Task: estimate the PBEsol result for ordered TlAlPSb0.5As0.5 (Pmm2) ((1+1) SL).
Answer: atomic volume 26.5 Å^3/atom